Calculated properties

Q: What does HSE06 give for C3Si2Zr (Imm2) (ε = +3% along [010], all other strain components zero) (remark: without LO-TO splitting)?
A: The top optical phonon is 785 cm⁻¹.

Task: estimate the HSE06+D3 result for rhombohedral Se (R-3) (at 2 gigapascals).
Answer: change in volume -14.98 %